We ran rev-vdW-DF2 on an ordered monolayer of the alcohol C10H5F17O (R-OH → RO* + H*, R = 1H,1H,2H,2H-perfluorodecyl, H* on a surface anion) on bare (10-10)-oriented AlN surface (coverage 2.59 molecules nm⁻², 2 per surface cell) (remark: this kind of calculation missed its lab check; such changes were mostly too negative) and found that its ΔΦ (vacuum level shift, no band bending) is -0.65 eV.